Compound; Symmetry; System; Theory; Remark; Surface energy per unit area [J m⁻²]
MnP-type NiSi; Pnma; (001) surface, 5.5 Å film; PBE; doubtful: it includes the strain energy of another functional's geometry; 2.04